Simulation summary

According to ωB97M(2)//PBE0-D3(BJ), the gas-phase reaction NiCl2 → NiCl + Cl has an enthalpy of reaction at 298 K of 349.2 kJ/mol.
According to harmonic transition-state theory on rev-vdW-DF2, the loss of one Cl atom from adsorbed Al(C2H5)Cl2 to the Al/Sc-terminated Al3Sc(111) surface, leaving Al(C2H5)Cl* and Cl* (remark: this method missed its lab check on barriers) has a log10 kf(200 °C) in s⁻¹ of 12.0, a log10 kf(300 °C) in s⁻¹ of 12.2, a log10 kf(400 °C) in s⁻¹ of 12.3, a log₁₀(k_−1/s⁻¹), reverse step, per site with θ = 1 for each reacting adsorbate, T = 300 °C of 10.4 and a log₁₀ of the surface reaction probability per collision from the gas phase at 300 °C of 0.0.
At the PBE0-D3(BJ)//ωB97X-D3(BJ) level, the gas-phase dissociation AsH(SiH3) → AsH + SiH3 (remark: not checked against measurements) shows a bond strength (BDE, 0 K) of 2.59 eV.
According to harmonic transition-state theory on r2SCAN+rVV10//rev-vdW-DF2, the reaction Ru(PhEt)(chd)* → Ru(chd)* + PhEt* on Ru(0001) precovered with 5.0 H per nm² (1.59 nm² cell, PhEt: ethylbenzene, chd: 1,3-cyclohexadiene) (remark: the same calculation in rev-vdW-DF2 missed its lab check on clean surfaces' barriers; the search may have missed a lower arrangement of the layer; the path may rise further; any barrier to entering the layer is left out; only an estimate, as no saddle converged; may be too fast, as any rise to the separated fragments isn't counted) has a log10(reaction probability per collision from the gas) at 300 °C, site blocking by the layer ignored of 0.0.
At the r2SCAN+rVV10 level, polar orthorhombic (Pca21) ZrO2 with Al on 3.12% of the cation sites and F on 1.56% of the anion sites (stress-free, one quasi-random Zr31AlO63F cell) shows a cell volume per cation of 33.83 Å^3 and a mean anion polar displacement (fluorite reference) of 0.269 Å.
At the DFT-LDA level, polar Pca2₁ HfO2 containing Ba on 3.12% of cation sites together with compensating O-site vacancies on 1.56% of O sites ((111) layer strained biaxially by 0%, random alloy modelled by a single Hf31BaO63 SQS, no domain walls, long axis as 1 and polarization direction as 3, fluorite taken as the nonpolar reference) (remark: not checked against measurements) shows a substrate-clamped piezoelectric constant d33,f in the out-of-plane direction of -1.92 pm/V.
According to ωB97M-V//ωB97X-D3(BJ), gaseous AlCl(OMe) (name: chloro(methoxo)aluminium) has an Al 3s AO contribution to the excess-electron MO (optimized anion) of 54 %, an Al 3p AO contribution to the excess-electron MO (optimized anion) of 23 %, a Cl 3p AO contribution to the excess-electron MO (optimized anion) of 12 %, an excess-electron MO fraction outside the free atoms' occupied AO shells (optimized anion) of 5 % and an RMS radius of the excess-electron orbital in the relaxed anion of 1.9 Å.
At the transition-state theory on r2SCAN-D4//PBE0-D3(BJ) level, the gas-phase reaction InH2(OEt) → InH3 + MeCHO (remark: not checked against measurements; the saddle lies below the separated products) shows a log10(k∞/s⁻¹) at 200 °C of 2.4, a log10(k∞/s⁻¹) at 300 °C of 4.2 and a log10(k∞/s⁻¹) at 400 °C of 5.6.
At the r2SCAN+rVV10//rev-vdW-DF2 level, W(CH3)5* → W(CH3)4* + CH3* on W(110) (remark: this method puts whole depositions too far uphill) shows a surface reaction energy ΔE, each adsorbate in its own cell of -0.83 eV.
At the LAK on r2SCAN geometries level, a Ga atom (neighbours O at 1.84, 2.00, 2.03 and 2.10 Å; H at 1.61 Å; nearest metal In at 3.08 Å; 1.61 Å from the defect) at an O vacancy holding one H (charge +1; as H on metal; the missing O was bonded to 1 In and 2 Ga; nearest metals Ga at 1.8 Å, In at 2.2 Å, Ga at 2.9 Å, Ga at 3.4 Å and Ga at 3.6 Å) in amorphous mixed oxide of indium, gallium and zinc in the atomic proportions 2:3:1 (remark: such values missed their lab check; a learned potential made the glass; includes a lasting rearrangement of the glass) shows a C_Q(⁷¹Ga) of -27.9 MHz and an asymmetry parameter of the nuclear quadrupole interaction of 0.39.
At the ωB97M-V//r2SCAN+rVV10 level, ZnEt2 adsorbed on amorphous Si3N4 with 4.3 NH2 and 4.3 NH per nm² (coverage 0.43 per nm², intact) (remark: not checked against measurements; one small patch, and a learned potential made the glass; the surface is metastable, as it has a lower form) shows an adsorption energy, defined as E(adsorbate/surface) − E(surface) − E(free adsorbate) of -1.08 eV.
According to CCSD(T)//ωB97X-D3(BJ), the gas-phase dissociative ionization e⁻ + GeH2(NHMe2) → GeH2 + HNMe2⁺ + 2 e⁻ (remark: not checked against measurements) has a thermodynamic energy threshold E_thr at 0 K of 9.51 eV.